First-principles data

r2SCAN+rVV10 predicts that Ag2CaCl9Rb3 in P-3m1 has an unscreened Drude ħω_p of 0.94 eV, a minimum unscreened plasma energy over polarizations of 0.61 eV, a lowest plasmon energy of 1.73 eV, an above-plasmon transparency window width of 0.38 eV, a total solar absorptance of an opaque surface of 73 % and a VLT (10 nm film) of 88 %.
r2SCAN+rVV10 predicts that Y4InTe3 in Cmmm has an unscreened Drude ħω_p of 3.41 eV, a minimum unscreened plasma energy over polarizations of 3.27 eV, a lowest plasmon energy of 15.15 eV, a total solar absorptance of an opaque surface of 58 %, a VLT (10 nm film) of 46 % and a hyperbolic bandwidth of 0.00 eV.
DFT-r2SCAN predicts that BaSi in Cmcm has an unscreened Drude ħω_p of 1.74 eV, a minimum unscreened plasma energy over polarizations of 1.11 eV, a lowest plasmon energy of 10.42 eV, a total solar absorptance of an opaque surface of 59 %, a VLT (10 nm film) of 38 % and a hyperbolic bandwidth of 0.00 eV.
DFT-r2SCAN predicts that IrNiPt2 in Cmmm has an unscreened Drude ħω_p of 7.50 eV, a minimum unscreened plasma energy over polarizations of 6.90 eV, a plasmonic figure of merit −ε′/ε″ at 633 nm of 0.85, a total solar absorptance of an opaque surface of 23 %, a VLT (10 nm film) of 16 % and a hyperbolic bandwidth of 0.00 eV.
DFT-r2SCAN predicts that CeCuGa3 in I4mm has an unscreened Drude ħω_p of 3.78 eV, a minimum unscreened plasma energy over polarizations of 3.20 eV, a lowest plasmon energy of 13.75 eV, a plasmonic figure of merit −ε′/ε″ at 633 nm of 0.07, a total solar absorptance of an opaque surface of 40 % and a VLT (10 nm film) of 20 %.
DFT-r2SCAN predicts that Au3Ir3La8Rh in R-3m has an unscreened Drude ħω_p of 2.30 eV, a minimum unscreened plasma energy over polarizations of 2.23 eV, a lowest plasmon energy of 11.18 eV, a plasmonic figure of merit −ε′/ε″ at 633 nm of 0.29, a total solar absorptance of an opaque surface of 46 % and a VLT (10 nm film) of 37 %.
r2SCAN+rVV10 predicts that Bi2TeY3 in Immm has an unscreened Drude ħω_p of 3.81 eV, a minimum unscreened plasma energy over polarizations of 3.75 eV, a lowest plasmon energy of 1.02 eV, an above-plasmon transparency window width of 0.01 eV, a total solar absorptance of an opaque surface of 62 % and a VLT (10 nm film) of 39 %.
DFT-r2SCAN gives AuIn2La in I4/mmm an unscreened Drude ħω_p of 4.42 eV, a minimum unscreened plasma energy over polarizations of 3.77 eV, a lowest plasmon energy of 11.65 eV, a plasmonic figure of merit −ε′/ε″ at 633 nm of 1.1, a total solar absorptance of an opaque surface of 28 % and a VLT (10 nm film) of 31 %.
DFT-r2SCAN gives La5Ru2Bi in I4/mcm an unscreened Drude ħω_p of 2.12 eV, a minimum unscreened plasma energy over polarizations of 1.84 eV, a lowest plasmon energy of 11.25 eV, a total solar absorptance of an opaque surface of 47 %, a VLT (10 nm film) of 25 % and a hyperbolic bandwidth of 0.00 eV.
DFT-r2SCAN gives B2MoW in I41md an unscreened Drude ħω_p of 5.65 eV, a minimum unscreened plasma energy over polarizations of 4.80 eV, a plasmonic figure of merit −ε′/ε″ at 633 nm of 0.11, a total solar absorptance of an opaque surface of 34 %, a VLT (10 nm film) of 15 % and a hyperbolic bandwidth of 0.00 eV.
r2SCAN+rVV10 predicts that Pd3Te4V in R3m has an unscreened Drude ħω_p of 2.57 eV, a minimum unscreened plasma energy over polarizations of 2.10 eV, a lowest plasmon energy of 16.19 eV, a total solar absorptance of an opaque surface of 55 %, a VLT (10 nm film) of 36 % and a hyperbolic bandwidth of 0.00 eV.
DFT-r2SCAN gives CuHf4Ru in P4/mmm an unscreened Drude ħω_p of 4.15 eV, a minimum unscreened plasma energy over polarizations of 2.73 eV, a lowest plasmon energy of 16.76 eV, a total solar absorptance of an opaque surface of 44 %, a VLT (10 nm film) of 24 % and a hyperbolic bandwidth of 0.00 eV.